[r²SCAN+rVV10 with HSE06 band edges] cristobalite-like germanium diselenide (space group I-42d), B at an interstitial site (B_i) (remark: a lower state may be missing; such peaks were too low in GaN): peak photon energy emitted if hole capture by the -1 charge state is radiative = 0.96 eV
[r²SCAN with HSE06 band edges] rutile TiO2 (space group P42/mnm), Ni on Ti's site (remark: such peaks were too low in GaN; this method missed its lab check on levels): luminescence peak if a centre of charge -1 captures an electron radiatively = 1.15 eV
[r²SCAN with HSE06 band edges] corundum (aluminium oxide), N at an interstitial site (N_i) (remark: a lower state may be missing; such peaks were too low in GaN): luminescence peak if a centre of charge 0 captures an electron radiatively = 2.32 eV
[r²SCAN with HSE06 band edges] alpha-quartz germanium oxide (space group P3121), As-on-Ge substitution (As_Ge) (remark: such peaks were too low in GaN; this method missed its lab check on levels): peak photon energy emitted if hole capture by the -1 charge state is radiative = 1.66 eV
[r²SCAN with HSE06 band edges] InAl7N8 (space group Cm), B on Al's site, an ordered alloy, on the 4b site with 4 N neighbours at a mean 1.89 Å (remark: such peaks were too low in GaN): luminescence peak if a centre of charge +1 captures an electron radiatively = 2.65 eV
[r²SCAN with HSE06 band edges] α-quartz silicon dioxide, C at an interstitial site (C_i) (remark: a lower state may be missing; such peaks were too low in GaN): luminescence peak if a centre of charge +2 captures an electron radiatively = 2.75 eV
[r²SCAN+rVV10 with HSE06 band edges] orthorhombic Sb2Se3 (space group Pnma), Si on Sb's site, on the 4c site with 5 Se neighbours at a mean 2.84 Å (remark: a lower state may be missing; such peaks were too low in GaN; this method missed its lab check on levels): peak photon energy emitted if hole capture by the -1 charge state is radiative = 0.38 eV
[r²SCAN with HSE06 band edges] sinoite (disilicon dinitride oxide), H at an interstitial site (H_i) (remark: a lower state may be missing; such peaks were too low in GaN): peak photon energy emitted if hole capture by the -1 charge state is radiative = 1.32 eV
[r²SCAN with HSE06 band edges] cuprite dicopper oxide, Ru at an interstitial site (Ru_i) (remark: a lower state may be missing; the guest may have taken a host atom's site; such peaks were too low in GaN): peak photon energy emitted if hole capture by the 0 charge state is radiative = 0.88 eV
[r²SCAN+rVV10 with HSE06 band edges] hexagonal boron nitride, Pd-on-B substitution (Pd_B) (remark: such peaks were too low in GaN): peak photon energy emitted if hole capture by the -1 charge state is radiative = 2.55 eV
[r²SCAN with HSE06 band edges + a polaron self-interaction correction] YAG (yttrium aluminum garnet), B-on-Y substitution (B_Y) (remark: such peaks were too low in GaN): luminescence peak if a centre of charge +1 captures an electron radiatively = 3.35 eV
[r²SCAN with HSE06 band edges] 4H-SiC (space group P63mc), interstitial N (remark: a lower state may be missing; such peaks were too low in GaN): luminescence peak if a centre of charge +1 captures an electron radiatively = 1.70 eV
[r²SCAN with HSE06 band edges + a polaron self-interaction correction] AlN (aluminum nitride), Zn-on-Al substitution (Zn_Al) (remark: such peaks were too low in GaN; this method missed its lab check on levels): luminescence peak if a centre of charge 0 captures an electron radiatively = 3.78 eV
[r²SCAN+rVV10 with HSE06 band edges] 2H-molybdenum(IV) sulfide (space group P63/mmc), Be-on-Mo substitution (Be_Mo) (remark: such peaks were too low in GaN): peak photon energy emitted if hole capture by the -2 charge state is radiative = 0.95 eV
[r²SCAN+rVV10 with HSE06 band edges] tungstenite (tungsten disulphide) (space group P63/mmc), Si-on-W substitution (Si_W) (remark: such peaks were too low in GaN): peak photon energy emitted if hole capture by the -2 charge state is radiative = 0.83 eV
[r²SCAN with HSE06 band edges + a polaron self-interaction correction] corundum-type gallia, La-on-Ga substitution (La_Ga) (remark: such peaks were too low in GaN): luminescence peak if a centre of charge +1 captures an electron radiatively = 2.31 eV
[r²SCAN with HSE06 band edges + a polaron self-interaction correction] monoclinic hafnium dioxide (space group P21/c), Na-on-Hf substitution (Na_Hf) (remark: a charge may not be stable; such peaks were too low in GaN): luminescence peak if a centre of charge -2 captures an electron radiatively = 2.64 eV
[r²SCAN with HSE06 band edges + a polaron self-interaction correction] ZnInGaO4 (indium gallium zinc oxide) (space group R3m), Nb-on-Zn substitution (Nb_Zn) (remark: an unsure finite-size correction; such peaks were too low in GaN): peak photon energy emitted if hole capture by the +2 charge state is radiative = 1.56 eV
[r²SCAN with HSE06 band edges] tetragonal perovskite barium titanium oxide, As-on-Ti substitution (As_Ti) (remark: the perfect host is probably unstable at 0 K; such peaks were too low in GaN; this method missed its lab check on levels): peak photon energy emitted if hole capture by the -1 charge state is radiative = 1.18 eV
[r²SCAN with HSE06 band edges] Al7BN8 (space group Cm), C on Al's site, an ordered alloy, on the 4b site with 4 N neighbours at a mean 1.90 Å (remark: such peaks were too low in GaN; this method missed its lab check on levels): peak photon energy emitted if hole capture by the -1 charge state is radiative = 1.42 eV
[r²SCAN with HSE06 band edges] alpha-beryllia, vanadium-on-Be substitution (remark: such peaks were too low in GaN; this method missed its lab check on levels): peak photon energy emitted if hole capture by the 0 charge state is radiative = 4.21 eV
[r²SCAN with HSE06 band edges] C (space group Fd-3m), Mn on C's site (remark: such peaks were too low in GaN; this method missed its lab check on levels): peak photon energy emitted if hole capture by the -1 charge state is radiative = 3.10 eV
[r²SCAN with HSE06 band edges] HfZrO4 (space group P-1), Cr on Hf's site, an ordered alloy (remark: such peaks were too low in GaN; this method missed its lab check on levels): luminescence peak if a centre of charge 0 captures an electron radiatively = 2.41 eV
[r²SCAN with HSE06 band edges] α-silicon nitride, Al at an interstitial site (Al_i) (remark: a lower state may be missing; the guest may have taken a host atom's site; such peaks were too low in GaN): peak photon energy emitted if hole capture by the 0 charge state is radiative = 2.56 eV
[r²SCAN with HSE06 band edges] rutile magnesium fluoride (space group P42/mnm), Si at an interstitial site (Si_i) (remark: a lower state may be missing; an unsure finite-size correction; the guest may have taken a host atom's site; such peaks were too low in GaN): peak photon energy emitted if hole capture by the +1 charge state is radiative = 3.43 eV
[r²SCAN with HSE06 band edges + a polaron self-interaction correction] MgO (magnesia), Sr-on-Mg substitution (Sr_Mg) (remark: such peaks were too low in GaN): luminescence peak if a centre of charge +1 captures an electron radiatively = 5.13 eV
[r²SCAN+rVV10 with HSE06 band edges] 2H-tungsten diselenide, Li-on-W substitution (Li_W) (remark: a lower state may be missing; such peaks were too low in GaN): peak photon energy emitted if hole capture by the -2 charge state is radiative = 0.90 eV
[r²SCAN with HSE06 band edges] Al3YN4 (space group Cm), F at an interstitial site (F_i), ordered alloy (remark: a lower state may be missing; such peaks were too low in GaN): luminescence peak if a centre of charge 0 captures an electron radiatively = 1.45 eV
[r²SCAN+rVV10 with HSE06 band edges] InP (indium(III) phosphide), Ni at an interstitial site (Ni_i) (remark: a lower state may be missing; such peaks were too low in GaN): luminescence peak if a centre of charge +1 captures an electron radiatively = 0.60 eV
[r²SCAN with HSE06 band edges] GaN (gallium(III) nitride), Co at an interstitial site (Co_i) (remark: a lower state may be missing; such peaks were too low in GaN): luminescence peak if a centre of charge +2 captures an electron radiatively = 1.61 eV
[r²SCAN with HSE06 band edges] ferroelectric lithium tantalate, Mg-on-Li substitution (Mg_Li) (remark: such peaks were too low in GaN; this method missed its lab check on levels): peak photon energy emitted if hole capture by the 0 charge state is radiative = 4.48 eV
[r²SCAN with HSE06 band edges] cubic Y2O3 (space group Ia-3), interstitial Au (remark: a lower state may be missing; the carriers may be the host's own; an unsure finite-size correction; such peaks were too low in GaN): luminescence peak if a centre of charge +3 captures an electron radiatively = 3.03 eV